When At [Cmcm] (no spin) is calculated with r²SCAN+rVV10, the density ρ is 7.71 g/cc.